DFT results

With r2SCAN, we obtain for Cu substituting for Mo at the (211) twin boundary in C11b MoSi₂ (substitutional at the most open Mo site, one solute per 0.85 nm²) (remark: not checked against measurements) a segregation energy from substitutional solution in the MoSi₂ bulk (negative when the solute is bound) of -0.62 eV.